Simulation summary

[TPSS] InGa2N3 (space group Cmc2_1), (100) face, 9.9 Å thick: ionization energy = 6.01 eV
[PBE] AlGa5As6 (space group Cm), (010) face, 12.2 Å thick: ionization energy = 5.00 eV